Rb2SnBr6 (rubidium hexabromostannate(IV)) (I4/m, no. 87) by GW (G0W0@HSE06) → computed lowest direct band-gap energy E_dir 3.856 eV
SiSe2 (silicon(IV) selenide) (I-42d, no. 122) by DFT-r2SCAN → length of lattice vector a 5.887 Å, lattice parameter c 9.148 Å, theoretical density 3.897 g/cm3, average nearest-neighbor distance 2.289 Å, minimum distance from Se to its nearest neighbors 2.289 Å, maximum first-shell Se–neighbour separation r_max 2.289 Å; vs measured: SiSe2 (phase not stated): density = 3.665 g/cm³
MgInAlO4 (Imma, no. 74) by DFT-PBEsol (remark: without LO-TO splitting) → highest phonon wavenumber at q = 0 (without LO–TO splitting) 648 1/cm
CuAlGaS3Br (Cm, no. 8), +3% shear strain between [001] and [010] by DFT-HSE06 → computed bandgap energy 2.47 eV